According to HSE06, Tl2HgBr4 in C2/m has a minimum distance between any two atoms of 2.495 Å. At the PBEsol level, Pt3S2Se2Te2 in C2/m shows a minimum distance between any two atoms of 2.370 Å. At the PBEsol level, MgGa5 in C2/m shows a minimum distance between any two atoms of 2.823 Å. At the r2SCAN level, SrGeSe3 in C2/m shows a minimum distance between any two atoms of 2.312 Å. According to HSE06, CaLa2ZrO6 in P21/c has a minimum distance between any two atoms of 2.078 Å. According to r2SCAN, ThTlTe2Br in P21/m has a minimum distance between any two atoms of 2.788 Å. At the r2SCAN level, Hf6C3N2O in C2/m shows a minimum distance between any two atoms of 2.227 Å. According to PBEsol, CoTi2Se4 in C2/m has a minimum distance between any two atoms of 2.402 Å. According to PBEsol, Ni3Cu in C2/m has a minimum distance between any two atoms of 2.443 Å. According to PBEsol, AgAs2 in P21/c has a minimum distance between any two atoms of 2.443 Å. At the r2SCAN level, AuAsTe in C2/m shows a minimum distance between any two atoms of 2.489 Å. According to r2SCAN, Sr3Cu2Ga7 in C2/m has a minimum distance between any two atoms of 2.521 Å. At the r2SCAN level, Pt2Cu5 in C2/c shows a minimum distance between any two atoms of 2.507 Å. At the r2SCAN level, BaAuSbSe3 in P21/m shows a minimum distance between any two atoms of 2.578 Å. According to HSE06, Mg2AgInS4 in Cm has a minimum distance between any two atoms of 2.407 Å. According to HSE06, Ga2Ge2O7 in P21/c has a minimum distance between any two atoms of 1.712 Å. At the r2SCAN level, LiSbS in P21/m shows a minimum distance between any two atoms of 2.436 Å. At the HSE06 level, Fr2Zn2Te3 in C2/m shows a minimum distance between any two atoms of 2.629 Å. At the HSE06 level, the (100) surface of LiAuS2 in C2/m (13.4 Å film) (remark: doubtful: two programs disagree under PBEsol) shows a minimum distance between any two atoms of 2.351 Å. According to HSE06, In3Ga2P3Sb2 in Cm has a minimum distance between any two atoms of 2.391 Å. According to PBEsol, BiTeS in C2/m has a minimum distance between any two atoms of 2.694 Å. At the HSE06 level, K3BP2 in C2/c shows a minimum distance between any two atoms of 1.769 Å. At the HSE06 level, BeZn3SeTe3 in Cm shows a minimum distance between any two atoms of 2.295 Å. At the r2SCAN level, silica (SiO2) in P21/c shows a minimum distance between any two atoms of 1.609 Å. According to PBEsol, Mg3ZnIn in C2/m has a minimum distance between any two atoms of 2.581 Å. At the r2SCAN level, CuCd2InSe4 in Cm shows a minimum distance between any two atoms of 2.441 Å. According to r2SCAN, In2AsSb in C2/m has a minimum distance between any two atoms of 2.801 Å. At the HSE06 level, Cd4ZnTe5 in Cm shows a minimum distance between any two atoms of 2.670 Å. At the r2SCAN level, Zr2Ti2C3 in C2/m shows a minimum distance between any two atoms of 2.121 Å. According to r2SCAN, CoNi2Al4 in C2/m has a minimum distance between any two atoms of 2.394 Å. According to PBEsol, a (100)-oriented AgCuF3 surface in Pnma (5.5 Å film) (remark: doubtful: the cells may differ in a second way, such as a distortion that only some of them made, so their differences needn't come from the stated change) has a minimum distance between any two atoms of 1.828 Å. According to r2SCAN, germanium dioxide (GeO2) in Cc has a minimum distance between any two atoms of 1.735 Å.